{"formula": "Ca2 Ir2 Sn1 Zn3", "sg": "#8", "xc": "r²SCAN", "5d-projected electron count per Ir site in the occupied bands": 8.6, "centroid of the occupied Ir 5d PDOS (EF = 0) [eV]": -2.37, "3d-projected electron count per Zn site in the occupied bands": 10, "centroid of the occupied Zn 3d PDOS (EF = 0) [eV]": -7.21, "5s-projected electron count per Sn site in the occupied bands": 1.6, "centroid of the occupied Sn 5s PDOS (EF = 0) [eV]": -7.81}
{"formula": "Au1 Mo1 V14", "sg": "#123", "xc": "r²SCAN", "density of states at the Fermi energy including spin-orbit interaction [per eV per atom]": 0.96}
{"formula": "Br9 Cs3 Ti2", "sg": "#36", "xc": "r2SCAN+U+rVV10", "slope of Eg versus pressure [meV/GPa]": -65.8, "theoretical V(dE_g/dV) [eV]": 1.02, "theoretical derivative of the smallest direct gap with respect to ln V [eV]": 1.02, "slope of ln(magnetic moment) vs. ln(volume)": 0.06, "K [GPa]": 15.5}
{"formula": "Mg2HfSn", "sg": "P4/mmm", "xc": "r²SCAN", "interband imaginary permittivity ε″ at 3 eV": 14, "interband imaginary permittivity ε″ at 5 eV": 9.4}
{"formula": "Al1 Ga4 La2 Zn3", "sg": "#115", "xc": "r²SCAN", "remark": "metallic, and in good metals electrons carry most of the heat", "ratio of bulk modulus to shear modulus": 1.73, "longitudinal speed of sound [km s⁻¹]": 4.63, "shear sound velocity [km s⁻¹]": 2.64, "Debye-averaged speed of sound [km s⁻¹]": 2.94, "Debye temperature (ΘD) [K]": 324, "minimum lattice contribution to the thermal conductivity [W m-1 K-1]": 0.76}
{"formula": "O4 Pt3", "sg": "#223", "xc": "r²SCAN", "reflectivity (450 nm) [%]": 32, "reflectivity (550 nm) [%]": 33, "reflectivity (633 nm) [%]": 17, "reflectivity (650 nm) [%]": 20}
{"formula": "C14H14BrNO4", "sg": "#4", "xc": "r²SCAN", "non-SOC r2SCAN band gap [eV]": 2.41}
{"formula": "Cu1 Ga1 La1 Rh1 Sn1", "sg": "#129", "xc": "r²SCAN", "perceptual lightness L*": 78, "CIELAB a*": 1, "b*": 9, "chroma C*": 9}
{"formula": "Co2 Ta1 Ti3", "sg": "#123", "xc": "r²SCAN", "abs(m_spin) on Co (SOC) [μ_B]": 1.39, "total spin magnetization with SOC [μB per formula unit]": 1.70}
{"formula": "Ca7 Cl12 Se1", "sg": "#148", "xc": "r2SCAN+rVV10 shifted to the HSE06 gap", "direct optical absorption onset E_onset at 1 μm⁻¹ [eV]": 5.81, "theoretical blueshift of the absorption onset from the bandgap [eV]": 0.03, "direct optical absorption onset E_onset at 10 μm⁻¹ [eV]": 5.96, "absorption coefficient at 589 nm from direct transitions [per μm]": 0.00, "ideal solar cell efficiency for a 0.5 μm thick absorber with direct absorption only [%]": 0.0}
{"formula": "Ba3 Pt1 Sr6", "sg": "#166", "xc": "r²SCAN", "theoretical Eg [eV]": 0.00}
{"formula": "CaNi2Ga5", "sg": "Immm", "xc": "r²SCAN", "bare Drude plasma energy [eV]": 4.97, "smallest principal value of unscreened ħω_p [eV]": 4.53, "lowest plasmon energy [eV]": 14.05, "plasmonic FOM (−Re ε/Im ε) at 633 nm": 0.34, "solar absorptance at zero transmittance [%]": 37, "visible light transmission (VLT) through a 10 nm film [%]": 24}
{"formula": "Ga1 Se5 Y6", "sg": "#12", "xc": "r²SCAN", "ρλ figure of merit along the worst transport axis [×10⁻¹⁶ Ω m²]": 20.8}
{"formula": "Pt1 S1 Se1", "sg": "#156", "xc": "r2SCAN + spin-orbit coupling", "spin splitting of the valence band [meV]": 31, "valence-band spin-splitting coefficient α [eV Å]": 0.26, "spin splitting ΔCB [meV]": 130}
{"formula": "Au6 Ge2 Mg1", "sg": "#12", "xc": "r²SCAN", "atomic volume [A^3/atom]": 18.7}
{"formula": "Cs3KNp2Te6", "sg": "C2/m", "xc": "r2SCAN+rVV10", "abs(m_spin) on Np (SOC) [μ_B]": 3.12}